La4PO4Cl in C2/m was studied in SevenNet-0 (machine-learned potential), where its energy of formation equals -2.98 eV per atom.
Within DFT (r2SCAN), hexagonal Sc$_{2}$In in P6$_{3}$/mmc is found to have an energy of formation of -0.48 eV per atom.
Within PET-OMat-S (machine-learned potential), NbTaN2 in P-6m2 is found to have an energy of formation of -1.17 eV per atom.
orthorhombic Ti$_{2}$SiGe in Pmmm was studied in DFT (PBE), where its energy of formation equals -0.48 eV per atom.
Within DFT (PBE), DyFe₄Cd₂ in I4/mcm, #140 is found to have an energy of formation of 0.16 eV per atom.
Within DFT (r2SCAN), rhombohedral InGaSbAs in R3m (remark: doubtful) is found to have an energy of formation of -0.24 eV per atom.
Within DFT-LDA, ZnSnS2 in P4mm (remark: doubtful: it includes the strain energy of another functional's geometry) is found to have an energy of formation of -0.36 eV per atom.
Within PET-OMat-S (machine-learned potential), trigonal Ge$_{3}$S$_{4}$Se$_{2}$ in P$\bar{3}$m1 (remark: doubtful: it includes the strain energy of another functional's geometry) is found to have an energy of formation of -0.14 eV per atom.
Within DFT (r2SCAN), orthorhombic GeIn$_{2}$S$_{2}$Te$_{2}$ in Imm2 (remark: doubtful: it includes the strain energy of another functional's geometry) is found to have an energy of formation of -0.29 eV per atom.
trigonal HgZnS$_{2}$ in P3m1 was studied in PET-OMat-S+D3(BJ) (machine-learned potential), where its energy of formation equals -0.50 eV per atom.
CuZnO2 in P3m1 was studied in PBE+D3(BJ) (remark: doubtful: it includes the strain energy of another functional's geometry), where its energy of formation equals -0.85 eV per atom.
Within r²SCAN+rVV10, trigonal InGaSb$_{2}$ in P3m1 is found to have an energy of formation of -0.17 eV per atom.
monoclinic ScGaO$_{3}$ in Cm was studied in SevenNet-l3i5 (machine-learned potential), where its energy of formation equals -2.61 eV per atom.
Within DFT (PBEsol), orthorhombic BaPbZr$_{2}$O$_{6}$ in Amm2 is found to have an energy of formation of -2.96 eV per atom.
In experiments on TaB2 (P6/mmm), the formation enthalpy is -209.3 kJ/mol (hexagonal). Within DFT (r2SCAN), AlB2-type tantalum diboride in P6/mmm is found to have an energy of formation of -0.66 eV per atom.
Within DFT (PBEsol), orthorhombic Sr$_{3}$NAs in Pnma is found to have an energy of formation of -0.96 eV per atom.
Within PET-MAD-S 1.6 (machine-learned potential), rhombohedral strontium subnitride in R$\bar{3}$m is found to have an energy of formation of -0.70 eV per atom.
monoclinic NaMgAlO$_{3}$ in C2/c was studied in DFT (PBEsol), where its energy of formation equals -2.32 eV per atom.
hexagonal HfTiN$_{2}$ in P$\bar{6}$m2 was studied in SCAN (remark: doubtful: it includes the strain energy of another functional's geometry), where its energy of formation equals -1.87 eV per atom.
Within optB88-vdW, In2GaAlAs4 in Pm is found to have an energy of formation of -0.33 eV per atom.
tetragonal ZrNbCN in P4/mmm was studied in DFT (r2SCAN), where its energy of formation equals -1.19 eV per atom.
Within DFT (r2SCAN), Pb₂HfNbO₆ in P4/mmm, #123 is found to have an energy of formation of -2.43 eV per atom.
Within DFT (PBEsol), cubic Al$_{4}$AsP$_{3}$ in P$\bar{4}$3m is found to have an energy of formation of -0.53 eV per atom.
Within DFT (PBE), orthorhombic Al$_{3}$GaSb$_{2}$As$_{2}$ in Pmm2 (remark: doubtful: it includes the strain energy of another functional's geometry) is found to have an energy of formation of -0.27 eV per atom.